A sheet of trigonal GaInSe2 [P3m1] (2-layer) was studied in PBE+D3(BJ), where its ionization energy equals 5.65 eV.
Within BLYP, a sheet of GeTe is found to have an ionization energy of 3.75 eV.
Within LDA, a (100) slab of theta-Al2O3 (thickness t = 17.4 Å) is found to have an ionization energy of 7.24 eV.
The (11-20) surface of layered hexagonal AlN [P63/mmc] (6.6 Å film) was studied in r2SCAN+D3(BJ), where its ionization energy equals 5.04 eV. When AlN (P63mc) is measured, the ionisation energy is 9.5 eV (air-exposed epitaxial film, unchanged after sputter and anneal, synchrotron ARUPS).
Within HSE06@PBE, a (11-20) slab of rhombohedral RbS2Y [R-3m] (thickness t = 6.1 Å) is found to have an ionization energy of 4.76 eV.
Within r²SCAN, a sheet of BiInSe3 (at an in-plane biaxial strain of -0.8%) (remark: doubtful) is found to have an ionization energy of 6.43 eV.
A (11-20) slab of rhombohedral AsIn2P [R3m] (thickness t = 6.4 Å) was studied in GGA-PBE, where its ionization energy equals 5.06 eV.
Within WC, a (11-20) slab of trigonal CdHgSeTe [P3m1] (thickness t = 9.1 Å) is found to have an ionization energy of 5.38 eV.
Within GGA-PBE, a (100) slab of orthorhombic CdSb2 [Pna21] (thickness t = 5.7 Å) is found to have an ionization energy of 4.57 eV.
Within GGA-PBEsol, a (100) slab of tetragonal As2Co2Th [P4/nmm] (thickness t = 4.1 Å) is found to have an ionization energy of 4.05 eV.
A (100) slab of monoclinic Pb5SeTe4 [C2/m] (thickness t = 13.2 Å) was studied in vdW-DF-cx, where its ionization energy equals 4.74 eV.
Within PBE+D3(BJ), a (11-20) slab of trigonal BiO6SbSr [P312] (thickness t = 5.4 Å) is found to have an ionization energy of 6.42 eV.
A (11-20) slab of rhombohedral CdHgSSe [R3m] (thickness t = 4.2 Å) was studied in HSEsol, where its ionization energy equals 6.13 eV.
A (001) slab of rock-salt NY (thickness t = 9.8 Å) was studied in GGA-PBE, where its ionization energy equals 3.17 eV.
Within r²SCAN, a sheet of monoclinic CrO6Te [Pm] (2-layer) (remark: doubtful) is found to have an ionization energy of 7.52 eV.
A (001) slab of orthorhombic InN3Sc2 [Immm] (thickness t = 9.6 Å) was studied in optB88-vdW, where its ionization energy equals 4.06 eV.